Computed values

* Ba2TeO5 (C2): DFT (r2SCAN) (remark: signs depend on the cell's orientation) r22^ion 1.36 pm/V, r63^ion -0.52 pm/V, r52^ion -0.45 pm/V, r41^ion -0.28 pm/V, r32^ion -0.16 pm/V, r43^ion -0.15 pm/V